{"formula": "Cu", "sg": "Fm-3m", "case": "solute Ru on the (111) surface, unreconstructed, with the B step (close-packed, with a triangular microfacet), on the vicinal (332) surface with terraces 11.7 Å wide, one Ru per 7.6 Å of step, with Ru in place of a step-edge Cu atom", "xc": "GGA-PBEsol", "height relative to the unrelaxed step edge [Å]": -0.10, "lateral distance from the unrelaxed step edge (positive towards the lower terrace) [Å]": -0.09, "shortest Ru-Cu interatomic distance [Å]": 2.44}
{"formula": "elemental ruthenium (Ru)", "sg": "P63/mmc, No. 194", "case": "atomic F adsorbate on the (0001)-oriented surface, F adsorbed at the close-packed B-type step ({111}-like microfacet) and coordinated to 1 edge Ru, one adsorbate per 8.1 Å of step, unreconstructed stepped (01-19) surface, alternating A- and B-type steps, average terrace width 10.5 Å", "xc": "GGA-PBEsol", "height relative to the unrelaxed step edge [Å]": 1.70, "lateral distance from the unrelaxed step edge (positive towards the lower terrace) [Å]": 0.68, "shortest F-Ru interatomic distance [Å]": 1.90}